Calculated properties

Calculations on a (001)-oriented AsP3S6 surface (P21/m, monoclinic) with band alignment (HSE06, as a correction to r²SCAN+rVV10) (remark: about 0.5 eV more on a face of like energy) yield a HER driving force of conduction-band electrons at pH 7 from HSE06 of 0.87 eV.

Calculations on a (110)-oriented ordered Mg0.75Cd0.25Te surface (P-43m, cubic) (against: water) with band alignment (HSE06, as a correction to r²SCAN+rVV10) yield a HER driving force of conduction-band electrons at pH 7 from HSE06 of 0.69 eV, a depth of the valence band edge below the water oxidation level at pH 7 with the HSE06 hybrid functional of 0.98 eV and a HSE06 limiting driving force for water splitting at pH 7 on the most stable surface of 0.69 eV.

With band alignment (HSE06, as a correction to r²SCAN+rVV10), we obtain for a (0001)-oriented WS2 surface (P-6m2, hexagonal) (against: water) a HER driving force of conduction-band electrons at pH 7 from HSE06 of 0.23 eV, a depth of the valence band edge below the water oxidation level at pH 7 with the HSE06 hybrid functional of 0.31 eV and a HSE06 limiting driving force for water splitting at pH 7 on the most stable surface of 0.23 eV.

With band alignment (HSE06, as a correction to r²SCAN+rVV10), we obtain for the (100) surface of Pb4O3Br2 (Pbam) (against: water) a HER driving force of conduction-band electrons at pH 7 from HSE06 of 0.46 eV, a depth of the valence band edge below the water oxidation level at pH 7 with the HSE06 hybrid functional of 0.87 eV and a HSE06 limiting driving force for water splitting at pH 7 on the most stable surface of 0.46 eV.

Calculations on a (001)-oriented SnPb2O4 surface (Pbam, orthorhombic) (atoms: as cut, against: water) with band alignment (HSE06, as a correction to r²SCAN+rVV10) yield a HER driving force of conduction-band electrons at pH 7 from HSE06 of 1.44 eV, a depth of the valence band edge below the water oxidation level at pH 7 with the HSE06 hybrid functional of 0.47 eV and a limiting driving force for water splitting at pH 7 (HSE06) of 0.47 eV.

With band alignment (HSE06, as a correction to r²SCAN), we obtain for a (001)-oriented NbAgO3 surface (P21/c, monoclinic) (against: water) (remark: about 1.1 eV less on a face of like energy) a HER driving force of conduction-band electrons at pH 7 from HSE06 of -0.44 eV and a limiting driving force for water splitting at pH 7 (HSE06) of -0.44 eV.

With band alignment (HSE06, as a correction to r²SCAN+rVV10), we obtain for a (110)-oriented LiAsN2 surface (I-42d, tetragonal) (against: water) (remark: a learned potential puts a cut that couldn't be used 0.29 J/m² lower) a HER driving force of conduction-band electrons at pH 7 from HSE06 of 1.64 eV, a depth of the valence band edge below the water oxidation level at pH 7 with the HSE06 hybrid functional of 2.21 eV and a HSE06 limiting driving force for water splitting at pH 7 on the most stable surface of 1.64 eV.